According to optB88-vdW//rev-vdW-DF2, CHCHCHC(ads) → CCHCHC(ads) + H(ads) on the Ru(10-11) surface (remark: not checked against measurements) has a ΔE_rxn (species adsorbed separately) of -0.38 eV.
According to r2SCAN+rVV10//rev-vdW-DF2, SiHBr(ads) → SiH(ads) + Br(ads) on the Mo(321) surface (remark: not checked against measurements) has a ΔE_rxn (species adsorbed separately) of -1.28 eV.